SevenNet-l3i5 (machine-learned potential) predicts that BaSrTiSnO6 (F-43m) has a bulk modulus B0 of 152 GPa.